Simulation summary

ScTiPd₂ (110) (No. 123), film thickness 8.9 Å by DFT-PBEsol -> surface energy 1.46 J/m2
Nb₈AsP₇ (No. 38), substitutional S impurity at the P site (site 4 of 5), substitution level 1/14 by hybrid DFT (HSE06) -> density of states within about 0.4 eV of the Fermi level 0.227 states/eV per atom
Co2Ga2Ge (P-3m1) by HISS -> density of states within about 0.4 eV of the Fermi level 0.412 states/eV per atom
Nb₂Al₃ (No. 43), substitutional Zn impurity at the Al site (10-fold site), substitution level 1/18 by DFT (r2SCAN) -> density of states within about 0.4 eV of the Fermi level 0.487 states/eV per atom
YHOSe (100) (No. 11), film thickness 20.6 Å by mBEEF (remark: doubtful: it includes the strain energy of another functional's geometry) -> surface energy 0.46 J/m2
BiNiF6 (R-3) by r2SCAN+rVV10 -> density of states within about 0.4 eV of the Fermi level 0.373 states/eV per atom, largest spin moment on one atom 1.570 μB
BaMg₆Au₄ (No. 187) by DFT-PBEsol -> density of states within about 0.4 eV of the Fermi level 0.488 states/eV per atom
MgScPd4Ga2 (R-3m) by hybrid DFT (HSE06) -> density of states within about 0.2 eV of the Fermi level 0.319 states/eV per atom
Be3ZnSe4 (P-43m), Bi substituting for Se, 1 in 32 by r2SCAN+D3(BJ) -> substitution energy 3.89 eV
HfTaSnSe₆ (No. 156), substitutional vanadium impurity at the Ta site, substitution level 1/4 by r2SCAN+D3(BJ) (remark: doubtful: the cell may not be fully relaxed) -> lattice constant a 3.690 Å, lattice constant c 18.61 Å, mean distance from the doped site to its 6 nearest neighbours 2.578 Å, change in volume per atom -0.312 %
Rh3Cu3S8 (R-3m), P substituting for S (next to 1 Cu and 3 Rh), 12.5% P by PBEsol+SOC -> density of states within about 0.4 eV of the Fermi level 0.676 states/eV per atom
MgTe (magnesium telluride) (No. 160), substitutional As impurity at the Te site (site 1 of 3), substitution level 1/21 by vdW-DF-C09 -> net spin moment of the cell 1 μB, largest spin moment on one atom 0.511 μB